Simulation summary

DFT-LDA predicts that Ba2BiTaO6 (space group C2/m) (remark: doubtful: it includes the strain energy of another functional's geometry) has a total energy with respect to the R-3 structure of -0.75 meV/atom. LAK gives LiNbO3-type FeTiO3 (remark: doubtful: it includes the strain energy of another functional's geometry) a total energy with respect to the R-3 structure of 19.58 meV/atom. rSCAN predicts that C (carbon) (space group Fd-3m) (remark: doubtful: it includes the strain energy of another functional's geometry) has a total energy with respect to the R-3 structure of -863.2 meV/atom. r2SCAN+D3(BJ) predicts that S (space group Pnnm) has a total energy with respect to the R-3 structure of -28.69 meV/atom. MACE-MPA-0+D3(BJ) (machine-learned potential) gives LaBa2SbO6 (space group Fm-3m) a total energy with respect to the R-3 structure of 8.50 meV/atom. r2SCAN meta-GGA predicts that CdTiO3 (cadmium titanate) (space group Pnma) (remark: doubtful: it includes the strain energy of another functional's geometry) has a total energy with respect to the R-3 structure of 23.19 meV/atom. WC gives diamond cubic Si (space group Fd-3m) a total energy with respect to the R-3 structure of -119.5 meV/atom. PBE+D3 gives KSbO3 (potassium metaantimonate) (space group Pnma) (remark: doubtful: it includes the strain energy of another functional's geometry) a total energy with respect to the R-3 structure of 161.9 meV/atom. DFT (PBEsol) predicts that paraelectric lithium niobate (space group R-3c) has a total energy with respect to the R-3 structure of 0.73 meV/atom.